Ga5 In1 Te6 (Cm), two-dimensional (2D) nanosheet, 1-layer slab
functional: PBEsol+D3(BJ)
ionization potential: 5.03 eV

Hf1 Ir1 O8 Ru2 (P2/m)
functional: DFT-PBE
lattice constant a: 4.623 Å
lattice constant b: 3.174 Å
lattice constant c: 9.228 Å
β of the conventional cell: 90.05 °

Ni1 Tc3 (Pm-3m)
functional: DFT-PBEsol
density of states within about 0.4 eV of the Fermi level: 0.873 states/eV per atom
shear modulus (Hill average): 146.0 GPa
Young's modulus (Hill average): 378.9 GPa
highest zone-centre vibration of the computed cell: 212.8 cm⁻¹
Drude plasma energy (mean over directions): 7.652 eV
resistivity times mean free path, ρλ (mean over directions): 5.259 10⁻¹⁶ Ω m²

As1 K4 Mg4 Sb3 (I4mm)
functional: DFT (LDA)
volume: 28.8 Å³ per atom

Ti2N2O (Cmc21), (110) surface, 15.6 Å film
functional: DFT-PBE
remark: doubtful: the cells may differ in a second way, such as a distortion that only some of them made, so their differences needn't come from the stated change
surface energy: 0.53 J/m²

(010)-oriented cobalt monoboride surface (Cmcm), 10.7 Å thick film
functional: SevenNet-l3i5 (machine-learned potential)
surface energy: 2.37 J/m²

(010)-oriented Ge1 Si1 Ti2 surface (C2/m), 7.3 Å thick film
functional: DFT-PBE
surface energy: 1.61 J/m²

alpha-titanium(III) bromide, two-dimensional (2D) nanosheet, 1-layer slab
functional: PBE+D3(BJ)
mean distance to the nearest neighbour: 2.575 Å
height between the outermost atoms: 3.031 Å
lattice constant a: 6.312 Å

(111)-oriented cobalt metal surface (Fm-3m), 10.1 Å thick film
functional: DFT-PBE
density of states within about 0.2 eV of the Fermi level: 1.147 states/eV per atom
spin polarisation near the Fermi level: -73.58 %
largest spin moment on one atom: 1.734 μB

Al2 Ga1 P2 Sb1 (P3m1), Sb_Ga×, 24-atom host supercell, chemical potentials taken from the elemental phases
functional: PBE+D3(BJ)
remark: doubtful: it includes the strain energy of another functional's geometry
defect formation energy: 2.26 eV

(110)-oriented niobium monophosphide surface (I4₁md), 8.2 Å thick film
functional: vdW-DF-C09
remark: doubtful: it includes the strain energy of another functional's geometry
surface energy: 2.69 J/m²

TiAl (P-6m2)
functional: DFT-PBE
density of states within about 0.2 eV of the Fermi level: 1.283 states/eV per atom
mean Fermi velocity: 2.897 10⁵ m/s

Pb4TeSSe2 (I4/mmm), (100) surface, 9.2 Å film
functional: PET-OMat-S (machine-learned potential)
surface energy: 0.18 J/m²

(001)-oriented Ge1 Si3 surface (P2/m), H-capped slab of thickness 20.1 Å
functional: DFT (r2SCAN)
remark: doubtful: it includes the strain energy of another functional's geometry
surface energy relative to the bulk and H2 molecules: 0.262 J/m²

AlB2-type magnesium diboride (P6/mmm), Al_B, on 1 of 16 sublattice sites
functional: DFT (LDA)
density of states within about 0.4 eV of the Fermi level: 0.232 states/eV per atom

Ge1 Si2 (P-3m1), Siᵢ×, -1.2% biaxial strain in the (0001) plane (cubic {111}), 54-atom supercell
functional: DFT-PBEsol
largest shift of a host atom: 0.109 Å

Ta1 W3 (Cmmm)
functional: PET-OMat-S (machine-learned potential)
shear modulus (Hill average): 108.6 GPa
Young's modulus (Hill average): 286.9 GPa
Poisson's ratio (Hill average): 0.321
longitudinal speed of sound in a polycrystal: 4.741 km/s
transverse speed of sound in a polycrystal: 2.435 km/s
elastic Debye temperature: 318.3 K

Al2 La1 O12 Y5 (Cm)
functional: DFT (r2SCAN)
mean electron mass: 0.57 electron masses

AgPb (Pm-3m), (110) surface, 12.9 Å film
functional: EAM (force field)
surface energy: 0.55 J/m²

(11-20)-oriented C2 Ta1 Ti1 surface (R-3m), 4.6 Å thick film
functional: DFT-PBEsol
density of states within about 0.2 eV of the Fermi level: 0.551 states/eV per atom

Al1 N3 Y2 (R3), Va_Al× (site 2 of 2), 24-atom host supercell, chemical potentials taken from the elemental phases
functional: rSCAN
remark: doubtful: it includes the strain energy of another functional's geometry
defect formation energy: 8.17 eV

(11-20)-oriented Pt1 Se1 Te1 surface (P3m1), 3.9 Å thick film
functional: DFT-PBEsol
remark: doubtful: the gap is so narrow that the bands may be crossed or inverted
calculated band gap: 0.07 eV

rhombohedral tungsten(IV) sulfide, two-dimensional (2D) nanosheet, 2-layer slab
functional: DFT (LDA)
remark: doubtful
electron affinity: 4.13 eV

C15b MgCu₄Sn, Va_Sn×, periodic cell with 24 atoms
functional: DFT (LDA)
density of states within about 0.4 eV of the Fermi level: 0.333 states/eV per atom